First-principles data

InAs (F-43m) with P on 1.56% of the As sites (2.8×10²⁰ cm⁻³), periodic array of neutral dopants, at the undoped r2SCAN+rVV10 lattice, no spin-orbit coupling by DFT (r2SCAN) (remark: not checked against measurements) → dopant scattering potential for electrons (rms matrix element times cell volume, between states 0.45 Å⁻¹ apart and 1.25 eV from the band edge) 15 eV Å³
glassy La2Hf2O7, reaction Hf-O + NH3 → Hf-NH2 + H-O of one molecule with one Hf-O bond, single typical site, bond length 2.02 Å, target Hf coordination: 6 O, leaving O coordination: 2 Hf and 1 La, angles to the bond at O: 104°, 138° by PBE0-D3(BJ) on r2SCAN+rVV10 geometries (remark: barely checked against measurements; a learned potential made the glass; other bonds change too; probably about 0.2 eV too low, to judge by coupled cluster on molecules; the search is unsure in glasses with a metal; includes the molecule's move from another atom, where it may react more easily; the attacked bond doesn't fully break) → activation barrier (from the molecule's lowest state beside the bond) 1.20 eV
interstitial metal atom, W, in a-SiN:H with hydrogen concentration of 20 at.%, q = +4, average of the lowest-energy sites of the cells by DFT (r2SCAN) (remark: the glass is a bond-switching model; the guest binds to a flaw of the glass in some cells) → Bader charge of W 1.99 e, net spin moment 1.5 μB
2H-AlN, Ag replacing Al, charge 0, spin 1, about C1 symmetry, nucleus: Al with 4 N at 1.88 to 1.90 Å, 4.6 Å from the atom with the most spin by r2SCAN on HSE06 geometries (remark: the isotropic part lacks core polarization) → isotropic ²⁷Al hyperfine coupling a -8.09 MHz, axial ²⁷Al hyperfine coupling b (A∥ = a + 2b) 0.29 MHz
cubic Ga3AlP4 [P-43m], Mn replacing Ga, ordered structure, atoms exchanged with the bulk elements by hybrid DFT (HSE06) (remark: a hybrid suits this metal reservoir poorly; not checked against measurements) → formation energy with Fermi level in mid gap 0.03 eV, most stable charge with Fermi level in mid gap -1 e, formation energy with Fermi level at valence band top (charge +1) 0.75 eV, formation energy with Fermi level at valence band top (charge 0) 0.76 eV, formation energy with Fermi level at valence band top (charge -1) 1.17 eV
a-In-Al-O (In:Al = 2:1) containing an H_i defect, q = -1, hydroxyl site: O coordinated by In (2.16 Å), In (2.18 Å), next O 2.24 Å away from H by DFT (r2SCAN) (remark: a learned potential made the glass; this method's wavenumbers just missed their lab check) → harmonic O-H stretch wavenumber 3592 cm-1, O-H bond length 0.972 Å, Bader charge of H 0.56 e
antipolar orthorhombic Pbca Hf0.5Zr0.5O2 with a europium cation fraction of 6.25% and a compensating oxygen-vacancy concentration of 1.56% of O sites, zero stress, one Hf15Zr15Eu2O63 special quasirandom structure (SQS) by DFT (LDA) (remark: not checked against measurements; 4f levels left out) → computed band gap (counting any defect levels) 3.5 eV
amorphous In-Ga oxide (In:Ga = 1:1), O atom (bonded to 3 In; 3.83 Å from the defect) at interstitial H (charge -1; as H on metal; nearest metals Ga at 1.6 Å, In at 2.0 Å, Ga at 2.7 Å, In at 2.7 Å and Ga at 3.3 Å) by DFT (r2SCAN) (remark: not checked against measurements; a learned potential made the glass; usually not the lowest form at this charge; without the cell's charged background, about 0.2 eV higher per unit of positive charge; with the core hole its sign may differ) → initial-state O 1s binding-energy shift (relative to its element's mean in the defect-free film) -0.61 eV, initial-state O 1s binding-energy shift (relative to the same atom without the defect) 0.16 eV